Within transition-state theory on r2SCAN+rVV10, the reaction Hf(OiPr)4 → Hf(OiPr)3* + OiPr* (Hf(OiPr)4 = tetraisopropoxohafnium) on amorphous HfO2 with 6.7 OH per nm² (2.39 nm² cell, gas at 10 Pa) (remark: this method missed its lab check on sticking probabilities; one patch of a glass that a learned potential made; other bonds change too; the saddle may be that of another motion; with estimated vibrations) is found to have a log10 of the prefactor of the reaction from the adsorbed state in s⁻¹ at 250 °C of 12.7 and a log10 of the rate constant from the adsorbed state in s⁻¹ at 250 °C of -2.0.

Within HSE06-D3(BJ)//r2SCAN+rVV10, the reaction Hf(MeCp)2Me(OMe) → Hf(MeCp)2(OMe)* + Me* (opening one of the surface's Si-O bonds; Hf(MeCp)2Me(OMe) = methoxo(methyl)bis(methylcyclopentadienyl)hafnium) on dried non-crystalline SiO₂ featuring exposed, strained Si sites and free OH groups at an areal density of 1.4 nm⁻² (A = 1.45 nm² per cell) (remark: r2SCAN+rVV10 missed its lab check on barriers; a higher saddle may lie on the way; one patch of a glass that a learned potential made; the slab has a lower form) is found to have an activation energy from the adsorbed state of 0.86 eV and an apparent activation energy relative to the separated reactants of -1.37 eV.

The reaction Ru(EtCp)(NC4H4) → C11H12NRu* + H* (by C-H scission, on the surface's metal atoms; Ru(EtCp)(NC4H4) = (ethylcyclopentadienyl)(pyrrolyl)ruthenium) on pristine (100) surface of TiN (lateral cell area 1.16 nm², under 10 Pa of gas) was studied in transition-state theory on r2SCAN+rVV10 (remark: this method missed its lab check on sticking probabilities; a lower, reacted state exists; a structure isn't fully relaxed), where its log10 of the prefactor of the reaction from the adsorbed state in s⁻¹ at 250 °C equals 13.4 and its log10 of the rate constant from the adsorbed state in s⁻¹ at 250 °C equals 4.0.